Computed values

An ordered monolayer of the thiol C6H5F9S (R-SH → RS* + H*, R = 1H,1H,2H,2H-perfluorohexyl, H* on a surface anion) on clean (101) facet of anatase-phase TiO2 (2-molecule cell, 3.45 molecules/nm²) was studied in BEEF-vdW on rev-vdW-DF2 geometries (remark: not checked against measurements; protons moved, so the layer isn't quite the equation's product), where its per-molecule reaction energy ΔE_r (from the uncoated surface and gaseous reactant, ΔE_r < 0 favorable) equals -1.05 eV.